Computed values

DFT-PBEsol predicts that the (100) surface of TaB2 (I41/amd) (9.5 Å film) has a calculated band gap of 0.0 eV. As measured, bulk TaB2 (P6/mmm) has a band gap of 0 eV (metallic, no gap).

HSE06+D3(BJ) gives ScSbS3 (C2/m) a calculated band gap of 1.0 eV.

optPBE-vdW predicts that the (001) surface of SrAg2Te2 (C2/c) (10.1 Å film) has a calculated band gap of 1.5 eV.

hybrid DFT (HSE06) predicts that PtAg5 (P4/mmm) has a calculated band gap of 0.0 eV.